First-principles data

gaseous SeBr2, name: selenium dibromide by binary-encounter-Bethe (BEB) theory on Hartree-Fock orbitals with an ωB97M-V threshold (remark: not checked against measurements) -> rate coefficient for ionization by electron impact (Maxwell–Boltzmann distribution, k_BT_e = 2 eV) 4.6e-16 m³/s, rate coefficient for ionization by electron impact (Maxwell–Boltzmann distribution, k_BT_e = 3 eV) 3.5e-15 m³/s, rate coefficient for ionization by electron impact (Maxwell–Boltzmann distribution, k_BT_e = 5 eV) 2.1e-14 m³/s, rate coefficient for ionization by electron impact (Maxwell–Boltzmann distribution, k_BT_e = 10 eV) 9.7e-14 m³/s
fluorine incorporated in place of oxygen in an amorphous Ga-Zn-O network (Ga-to-Zn ratio of 1 to 5), at the oxygen site with four zinc nearest neighbours at 1.96, 2.00, 2.02 and 2.03 Å prior to defect formation by HISS (remark: a learned potential made the glass; not checked against measurements; one site in one model) -> ΔE_rxn of O vacancy filling (½F2 reference, charge 0 → +1, EF = EC, negative when favored) -3.77 eV, ΔE_rxn of O vacancy filling (½F2 reference, charge +2 → +1, EF = EC, negative when favored) -5.73 eV
polar orthorhombic HfO2 (space group Pca21), H_i–C_O, charge -3, at a 4-fold site of O, C1 symmetry, local vibrational mode: the 3rd highest of 4 by RPBE at r2SCAN's lattice -> wave number within the harmonic approximation 1043 cm⁻¹
hydrogenated silicon nitride glass (SiN:H, H atomic fraction 20%) represented by Si44N62H26, one NH3 molecule, guest at the saddle point in one glass model's migration bottleneck, inside a ring with 8 Si and 8 N members, centred 1.26 Å from the nearest atom before gas insertion, tightest contact H to N 1.48 Å by r2SCAN+rVV10 (remark: the glass is a bond-switching model; for the intact gas, which may also react with the glass) -> net Bader charge on the molecule -0.07 e, bond length (maximum over the molecule's bonds) 1.061 Å, maximum displacement magnitude among the glass matrix atoms 1.62 Å, energy cost of deforming the glass 2.09 eV
Si dangling bond (backed by one Ge, one O and one Si) with added NH2 near the interface of HfO2/SiO2 on Si0.75Ge0.25(001) strained to Si, distance into Si0.75Ge0.25 from interface 1: 0.6 Å (upper (001) face of Si0.75Ge0.25, SiO2 overlayer) by HISS (remark: one site in one model; the site was built around H, so may be tight; a lower structure may be missing; not checked against measurements) -> passivation reaction energy (negative if exothermic) exchanging atoms with N2 molecules and H2 molecules (Fermi level at mid-gap of Si0.75Ge0.25) -2.62 eV, passivation reaction energy (negative if exothermic) from NH3, releasing 1/2 H2 (Fermi level at mid-gap of Si0.75Ge0.25) -1.39 eV
interstitially incorporated In in H-containing amorphous SiBCN (8% H), EF = Eg/2 above the VBM by r2SCAN (remark: not checked against measurements; the glass is a bond-switching model; the guest binds to a flaw of the glass in some cells) -> equilibrium charge state 1 e
Ag–Lu pair (neutral atoms, isolated), lowest potential curve found, separated-atom asymptote set to zero by scalar-relativistic Hartree-Fock (remark: not checked against measurements) -> interaction energy at a separation of 0.4 Å 7527.7 eV, interaction energy at a separation of 0.45 Å 5214.7 eV, interaction energy at a separation of 0.5 Å 3658.0 eV, interaction energy at a separation of 0.6 Å 1947.1 eV, interaction energy at a separation of 0.7 Å 1107.3 eV, interaction energy at a separation of 0.8 Å 645.5 eV
bare, unpassivated (001) surface of the C54 polymorph of TiSi2, C atom (bonded to 2 C and F, and to Si of the surface) of intact adsorbed hexafluorobutadiene, coverage = 0.64/nm2 by r2SCAN+rVV10 (remark: the thin slab distorts; the surface is metastable, as it has a lower form; at best metastable, as a reacted form is lower) -> d_min(C–C) 1.45 Å, longest C-C bond distance 1.52 Å, interatomic distance between bonded C and F atoms 1.57 Å, C–Si bond length to the surface 2.01 Å, height along the surface normal, measured from the adsorbate-free slab's topmost heavy atom 1.9 Å
one Ar atom on free-standing graphene with a six-atom hole (one ring) whose 6 rim atoms are replaced by O, in its physisorption well by r2SCAN+rVV10 -> distance from the centre plane of the sheet 1.99 Å, radial distance from the surface normal through the defect centre 0.02 Å, Bader net charge Q_Ar 0.00 e, closest Ar···O contact distance between guest and sheet 3.44 Å, largest atomic shift in the 2D host lattice 0.01 Å, total m_spin 0.00 μ_B
the reaction CHOH* → COH* + H* on Al/Rh-terminated RhAl(110) by rev-vdW-DF2 (remark: this method missed its lab check) -> forward barrier Ea,fwd, referenced to the adsorbed reactant 0.66 eV
In-Zn-O in the amorphous phase (In:Zn at. ratio 1:3), Zn atom (neighbours O at 1.88, 1.95 and 2.03 Å; nearest metal Zn at 2.69 Å; 1.72 Å from the defect) with the most spin in its sphere at an O vacancy (charge +1; the missing O was bonded to 4 Zn; nearest metals Zn at 1.7 Å, Zn at 2.0 Å, Zn at 2.4 Å, Zn at 2.5 Å and Zn at 3.4 Å) by LAK on r2SCAN geometries (remark: a learned potential made the glass; this form is never the stable one in HSE06) -> s-orbital spin population in the atom's PAW sphere 0.055 electrons, p spin population ρp inside the atom's PAW sphere 0.064 electrons, d-orbital spin population in the atom's PAW sphere 0.000 electrons
Si, Cu_i–C_Si, spin magnetic moments of 1 and 0 μB in charge states 0 and -1, respectively, metastable in charge state 0 by r2SCAN (remark: one charge is never the lowest (negative U); the pair isn't bound at some charges; this method missed its lab check) -> E(0/-1) - E_VBM 0.54 eV, E_CBM - E(0/-1) 0.23 eV
gas-phase dissociation MoO2Cl(NEt2)⁺ → MoOCl(NEt2) + O⁺ by ωB97M-V//ωB97X-D3(BJ) (remark: not checked against measurements; a ground state's spin is unsure; the ion is at best metastable) -> fragmentation energy at 0 K 11.25 eV
Ag_W in a-W2N, site average by r2SCAN (remark: a learned potential made the glass) -> Bader effective charge of Ag, positive for electron loss -0.47 e, V_Bader(Ag) 16.3 Å³, local magnetic moment of Ag 0.0 μ_B, minimum interatomic distance to Ag 2.54 Å
HfF4 (100), reaction Hf* + 4 F* + 4 SiCl4(g) → Hf vacancy + HfCl4(g) + 4 SiFCl3(g) at a top Hf atom (originally bonded to 6 F), 1.52 nm² surface cell by HSE06-D3(BJ)//r2SCAN+rVV10 (remark: r2SCAN+rVV10 missed its lab check on which materials etch) -> energy change of the overall reaction per etched atom 1.98 eV
Li2Sb (space group P-62c), r2SCAN structure by r2SCAN with spin–orbit coupling -> (ρ₀λ)_a, constant mean free path 273 ×10⁻¹⁶ Ω m², (ρ₀λ)_c, constant mean free path 20.3 ×10⁻¹⁶ Ω m², ρλ (constant λ, from direction-averaged σ) 53.0 ×10⁻¹⁶ Ω m²
Bi-substituted 3C-SiC (F-43m) at a doping level of 1.8×10²¹ atoms/cm³ (3.7% of C lattice positions), periodic dopants in the neutral charge state, lattice vectors of the r2SCAN-relaxed undoped host, spin-orbit effects omitted by TASK on r2SCAN geometries (remark: not checked against measurements; the valence band edge is ill-defined) -> ΔE on doping of the lowest split VBM level -0.327 eV, VBM spectral weight (lowest split component) 66 %, doping-induced shift of the second-lowest VBM-derived level 1.065 eV, share of the valence-band-edge spectral weight in the second-lowest split level 28 %
Cu(111) (clean surface), trimethylaluminium adsorbed, 0.88 nm² supercell by rev-vdW-DF2//r2SCAN+rVV10 (remark: this method missed its lab check on desorption) -> molecular adsorption energy, E(surface + molecule) − E(surface) − E(molecule) -0.74 eV
single B adatom on monolayer MoS2 by rev-vdW-DF2 (remark: the same calculation in r2SCAN+rVV10 missed its lab check on barriers; the adatom is metastable, as it's lower once it enters or rearranges the surface; it may sink or react before it hops) -> adatom migration barrier for hopping in the most favorable direction 0.385 eV
slab model of the monoclinic HfO2 (001) surface (P21/c, free-standing, 6 cation layers), 2×1 cell, bare, doped with 2 Al for Hf and 1 O vacancy per 53 Å² cell, dopants in the middle layers by r2SCAN+rVV10 (remark: not checked against measurements) -> E_sol(Al) w.r.t. α-Al₂O₃ and monoclinic HfO2 1.440 eV per Al, absolute change on doping in the vacuum-level difference between the two faces 0.21 eV
the gas-phase abstraction Ru(chd)(CO)3 + H → Ru(cyclo[CH2CHCHCHCHCH])(CO)3 + H2, chd: 1,3-cyclohexadiene by PBE0-D3(BJ)//ωB97X-D3(BJ) (remark: the same calculation in ωB97M-V missed its lab check on transition metals' reaction enthalpies) -> ΔH of reaction at 298 K -62.4 kJ mol⁻¹
the gas-phase dissociative electron attachment e⁻ + SiFI2 → SiFI + I⁻ by CCSD(T)//ωB97X-D3(BJ) (remark: not checked against measurements) -> thermochemical onset at 0 K -1.63 eV
interstitial H at the coincidence interface of Si-terminated NiSi2(111) with Ti-terminated TiN(111), A = 0.88 nm² per solute, coincidence lattice of 7:12 surface meshes, azimuthal rotation 10.9°, TiN strained by -2.8% and -2.8% by r2SCAN (remark: not checked against measurements; an idealized interface, with no sites tried inside the TiN) -> interstitial segregation energy from bulk NiSi2 at the lowest-energy segregation site (negative if exothermic) -2.06 eV
tetragonal TaNi3 by r2SCAN with spin–orbit coupling + Boltzmann transport (remark: the same calculation in r2SCAN missed its lab check) -> electron mean free path λ along a at 295 K, from the ρλ product and the phonon-limited resistivity 14.4 nm, electron mean free path λ along c at 295 K, from the ρλ product and the phonon-limited resistivity 12.7 nm, a-axis electron mean free path at 295 K (current-weighted average) 14.9 nm, c-axis electron mean free path at 295 K (current-weighted average) 13.9 nm